| compound | space group | system | functional | remark | result | experimental value |
|---|---|---|---|---|---|---|
| (11-20) trigonal YScAlN3 surface | P3m1 | d_slab = 4.8 Å | PBE | doubtful: it includes the strain energy of another functional's geometry | surface energy 2.5 J m-2 | - |
| Ag | Fm-3m | (110) surface, 8.5 Å film | revPBE | doubtful: it includes the strain energy of another functional's geometry | surface energy 0.7 J m-2 | Ag (Fm-3m): mean surface energy = 1.14 J/m² (crystal-vapour) |
| (11-20) trigonal ordered Ga0.25Al0.75As surface | P-3m1 | d_slab = 3.7 Å | r2SCAN | - | theoretical energy band gap 0.0 eV | bulk Ga0.25Al0.75As (alloy, F-43m): band gap = 2.0 eV (300 K, indirect, Schottky barrier photoresponse) |
| trigonal MoSeTe | P3m1 | nanosheet, 1L | rev-vdW-DF2 | - | average nearest-neighbor distance 2.608 angstrom; vertical distance between the top and bottom atoms 3.493 angstrom; length of lattice vector a 3.415 angstrom | - |
| CdI2-type nickel(IV) oxide | - | nanosheet, 3 layers thick | PBE+D3(BJ) | - | average nearest-neighbor distance 1.881 angstrom; vertical distance between the top and bottom atoms 10.80 angstrom; mean spacing of neighbouring layers 4.454 angstrom | - |
| monoclinic ordered Sn0.75Ge0.25Te0.25Se0.75 | Cm | - | PET-OMat-S (machine-learned potential) | - | frequency of the highest optical mode at Γ in the computed cell 166.3 cm⁻¹; energy of mixing ΔE_mix (reference states: Sn3GeTe4 and Sn3GeSe4, both in space group R3m) 9.393 meV atom⁻¹ | - |
| (0001) dhcp gold surface | - | d_slab = 4.8 Å | PBEsol | - | average nearest-neighbor distance 2.868 angstrom; slab thickness d between the centres of the outermost atoms 2.414 angstrom; closest atom–atom distance 2.868 angstrom | - |
| trigonal ZrSeTe | P3m1 | neutral Se interstitial, 27-atom host supercell, chemical potentials taken from the elemental phases | PBE+D3(BJ) | - | E_form 1.7 eV | - |
| (100) orthorhombic AlB2N3 surface | Imm2 | d_slab = 6.8 Å | PET-OMAD-S+D3(BJ) (machine-learned potential) | - | surface energy 2.3 J m-2 | - |
| trigonal Mg4H2O5 | P-3m1 | nanosheet, 1L | HSE06@PBE | - | E_vac − E_CBM 0.8 eV | - |
| tetragonal ordered Hf0.25Zr0.25Ti0.5O2 | I-4 | - | PBEsol | - | length of lattice vector a 4.937 angstrom; cell length c 10.37 angstrom; calculated density 6.485 g/cc; average nearest-neighbor distance 1.894 angstrom; average nearest-neighbor distance around Ti (CN = 4) 1.847 angstrom | - |
| (101) ThCr2Si2-type BaRu2As2 surface | - | d_slab = 11.8 Å | PBE | - | work function 4.2 eV | - |
| Bi2InSbTe6 | - | neutral Te monovacancy (next to 4 Bi, 1 In and 1 Sb) in a sheet, 20-atom host supercell, chemical potentials taken from the elemental phases | SCAN | doubtful: it includes the strain energy of another functional's geometry | E_form 1.6 eV | - |
| GeSc2Se3S | Imm2 | - | PET-OMAD-S (machine-learned potential) | - | frequency of the highest optical mode at Γ in the computed cell 286.9 cm⁻¹; energy of mixing ΔE_mix (reference states: GeSc2Se4 and GeSc2S4, both in space group I-4m2) 5.378 meV atom⁻¹ | - |
| Al3GaN4 | P3m1 | - | PET-OMat-S (machine-learned potential) | - | volume per atom 11 A^3/atom | - |
| tetragonal LiLaBi2 | P4/nmm | - | PBEsol+D3(BJ) | - | density of states N(E) averaged over approximately EF ± 0.2 eV 0.310 states/eV per atom | - |